otherwise H-covered Si(110), band of the umbrella of GeH3 bonded to Si (one mode per cell) at the reacting site after the step GeH4(g) → GeH3* + H* (at two bonded surface atoms (bare Si and bare Si)), 1.3 nm² cell; r²SCAN+rVV10 (remark: not checked against measurements; this method's intensities are noisy on Si and Ge, and weak ones by twofold or more; the product may have lower forms); IR intensity per cell with the field normal to the surface 80 km/mol